DFT results

Crystal	System	Theory	Remark	Emission linewidth at 0 K for hole capture by the 0 charge state [eV]
monoclinic HfO₂	H in an interstitial position neighboring F replacing O (Hᵢ–F_O), O sublattice position coordinated by 3 Hf atoms, mean separation 2.08 Å, total spin magnetization 1 μB (charge state +1), 0 μB (charge state 0), metastable state of the 0 defect	HISS	one charge is never the lowest (negative U); a lower electronic state was found; the host also self-traps holes; such values missed their lab check	0.50